Calculated properties

optPBE-vdW run on tetragonal Cu1 Fe1 O1 (P4/nmm, tetragonal) (remark: not the ground state) finished: magnetic moment per atom = 1.00 μ_B/atom
HSE12s run on tetragonal Au5 Co1 (P4/mmm, tetragonal), (101) surface plane, 11.1-Å-thick slab (remark: doubtful: the cells may be in different spin or electronic states, so their differences needn't come from the stated change) finished: magnetic moment per atom = 0.39 μ_B/atom
DFT (r2SCAN) run on hexagonal Br3 Cs1 Ni1 (P63/mmc, hexagonal), (11-20) surface plane, 7.4-Å-thick slab finished: magnetic moment per atom = 0.40 μ_B/atom
hybrid DFT (HSE06) run on monoclinic Ir1 Te6 V2 (C2/m, monoclinic) finished: magnetic moment per atom = 0.41 μ_B/atom
DFT (r2SCAN) run on Al1 Fe3, (10-10)-oriented film, t_film ≈ 9 Å, surface ∥ parent {10-10}_hex finished: magnetic moment per atom = 1.84 μ_B/atom
hybrid DFT (HSE06) run on orthorhombic Co1 Ti2 W1 (Cmmm, orthorhombic) finished: magnetic moment per atom = 0.01 μ_B/atom
DFT (r2SCAN) run on monoclinic B8 Fe1 Mn1 (P2/m, monoclinic) finished: magnetic moment per atom = 0.05 μ_B/atom
hybrid DFT (HSE06) run on tetragonal Co3 Ni2 Pd1 (P4/mmm, tetragonal) finished: magnetic moment per atom = 1.27 μ_B/atom